amorphous HfO2 surface at a coverage of 6.7 OH per nm², Mg atom (bonded to 6 C, and to 2 O of the surface) of intact adsorbed MgCp2, surface concentration Γ = 0.84 nm⁻²
functional: r²SCAN+rVV10
remark: one small patch, and a learned potential made the glass; partly dissociated, with a bond stretched by over 18%
shortest bond length Mg-C: 2.38 Å
longest bond length Mg-C: 2.49 Å
bond length Mg-O (to the surface): 2.03 Å
height above the adsorbate-free surface's top heavy atom: 0.4 Å

O(2×2)/Ru(0001) surface with hcp-site O at 1/4 ML coverage, Mg atom (bonded to 6 C, and to O of the surface) of intact adsorbed MgCp2, surface concentration Γ = 0.99 nm⁻²
functional: r²SCAN+rVV10
remark: partly dissociated, with a bond stretched by over 18%
shortest bond length Mg-C: 2.31 Å
longest bond length Mg-C: 2.40 Å
bond length Mg-O (to the surface): 1.97 Å
height above the adsorbate-free surface's top heavy atom: 1.6 Å

dehydrated a-SiO2 surface carrying free OH groups (1.4 per nm²) alongside strained, exposed Si atoms, Mg atom (in C5H5Mg; bonded to 5 C, and to O of the surface) of reacted MgCp2 (split into C5H5Mg (on O) and C5H5 (on Si)), surface concentration Γ = 0.69 nm⁻²
functional: r²SCAN+rVV10
remark: one small patch, and a learned potential made the glass; the surface is metastable, as it has a lower form; other products may be lower
shortest bond length Mg-C: 2.28 Å
longest bond length Mg-C: 2.32 Å
bond length Mg-O (to the surface): 1.83 Å
height above the adsorbate-free surface's top heavy atom: 0.7 Å